r2SCAN predicts that Cu2 Hf1 Zr3 (No. 99) has an E_f of -0.14 eV/atom.